Simulation summary

We ran PBEsol on the (10-10) facet of hexagonal Laves phase Fe$_2$Hf (thickness t = 4.2 Å) and found that its density of states within about 0.2 eV of the Fermi level is 1.419 states/eV per atom, its spin polarisation near the Fermi level is -37.21 % and its largest spin moment on one atom is 2.230 μB.
When Sn substituting for Ga in Sc2Ni4GaGe3 (space group P-4m2) (1 in 4) is calculated with rev-vdW-DF2, the density of states within about 0.4 eV of the Fermi level is 0.616 states/eV per atom.
We ran PBEsol on the (10-11) facet of ytterbium silicide Yb$_5$Si$_3$ (space group P6$_3$/mcm, no. 193) (thickness t = 4.8 Å) and found that its surface energy is 0.96 J/m2.
We ran PBEsol on the iridium platinum telluride IrPtTe$_6$ (space group R-3, no. 148) (remark: without LO-TO splitting) and found that its top optical phonon is 192 cm-1.
When the Sn$_\text{Bi}$ defect in lanthanum bismuth aluminum oxide LaBiAl$_2$O$_6$ (space group R3, no. 146) (on 1 of 4 sublattice sites) is calculated with SOGGA11-X (remark: doubtful), the calculated widest gap near the Fermi level is 2.935 eV.
When the (110) facet of tantalum tin oxide Ta$_2$SnO$_6$ (space group C2/m, no. 12) (thickness t = 10.6 Å) is calculated with PBEsol, the electron affinity is 4.47 eV.
When the Bi$_\text{Sn}$ defect in silver copper tin sulfide Ag$_2$CuSnS$_4$ (space group I-4, no. 82) (on 1 of 4 sublattice sites) is calculated with r2SCAN, the substitution energy is 1.11 eV.
When the (0001) facet of americium chloride AmCl$_3$ (space group P6$_3$/m, no. 176) (thickness t = 8.2 Å) is calculated with HSE06 (remark: doubtful: it includes the strain energy of another functional's geometry), the surface energy is 0.14 J/m2.
We ran vdW-DF-cx on the Mo$_\text{V}$ defect (4-fold site) in magnesium vanadium oxide MgV$_4$O$_{10}$ (space group P-1, no. 2) (on 1 of 8 sublattice sites) and found that its net spin moment of the cell is 5 μB and its largest spin moment on one atom is 1.299 μB.
We ran HISS on the (100) facet of intermetallic TiCo (space group Pnma, no. 62) (thickness t = 5.2 Å) (remark: doubtful: it includes the strain energy of another functional's geometry) and found that its surface energy is 2.59 J/m2.
When intermetallic Nb$_2$Ir$_9$Rh (space group P4/mmm, no. 123) is calculated with PBEsol, the lattice constant a is 3.860 Å and the lattice constant c is 11.60 Å.
When Al substituting for Ga (site 4 of 6) in Ga2PSb (space group P1) (1 in 12) is calculated with DD-RSH-CAM, the calculated widest gap near the Fermi level is 0.768 eV and the calculated gap between filled and empty levels is 0.768 eV.
We ran r2SCAN on a neutral Cr-on-S antisite (next to 2 Cr, 1 Ga and 1 Mn) in Mn2Cr3GaS8 (space group R-3m) (28-atom cell, from the pure elements) (remark: doubtful: it includes the strain energy of another functional's geometry) and found that its defect formation energy is 5.31 eV.
When a thin (110)-oriented layer of intermetallic NiAu$_2$Zn (~8 Å thick, outermost Au replaced by Ag) is calculated with TM, the work function is 4.53 eV.
We ran r2SCAN on the Pb$_\text{Sb}$ defect (next to 1 Au, 2 Pd and 1 Sb) in palladium gold antimonide Pd$_3$AuSb$_8$ (space group R-3, no. 148) (on 1 of 16 sublattice sites) and found that its density of states within about 0.4 eV of the Fermi level is 0.335 states/eV per atom.
When the (100) facet of nickel gallium phosphide Ni$_7$GaP$_2$ (space group I4/mmm, no. 139) (thickness t = 5.4 Å) is calculated with PBEsol, the density of states within about 0.2 eV of the Fermi level is 0.616 states/eV per atom.
We ran PBEsol+DMFT on a thin (111)-oriented layer of palladium zinc boride Pd$_6$Zn$_2$B (≈9-Å-thick layer with the outermost Pd substituted by Ni, indices in the ordered crystal's lattice basis) and found that its largest lasting moment of a d shell in the paramagnet is 0.281 μB, its largest instantaneous moment of a d shell is 0.985 μB and its mass enhancement of the quasiparticles is 1.711.
When the (001) facet of tantalum niobium molybdenum silicide TaNb$_2$Mo$_2$Si$_{10}$ (space group Fmmm, no. 69) (thickness t = 11.4 Å) is calculated with r2SCAN, the density of states within about 0.2 eV of the Fermi level is 0.482 states/eV per atom.
When the F$_\text{O}$ defect (site 2 of 4) in MnCaGe$_2$O$_7$ (space group C2, no. 5) (on 1 of 21 sublattice sites) is calculated with PBEsol+DMFT, the largest lasting moment of a d shell in the paramagnet is 3.920 μB and the largest instantaneous moment of a d shell is 4.003 μB.
When Hf3Se4Te2 (space group C2/m) is calculated with rVV10, the volume is 28.0 Å³/atom.
When the (110) surface of IrNi3 (space group P4/mmm) (5.5 Å film) is calculated with PBEsol, the net moment is 0.38 μB/atom.
We ran PBEsol on Al2Si2O7 (space group P21/c) (remark: without LO-TO splitting) and found that its top optical phonon is 1196 cm-1.
When the (110) surface of Pb2SSe (space group I41/amd) (6.4 Å film) is calculated with PET-MAD-S 1.6 (machine-learned potential), the surface energy is 0.62 J/m2.
When the (110) surface of PtZnIn (space group F-43m) (4.3 Å film) is calculated with TM, the work function is 4.40 eV.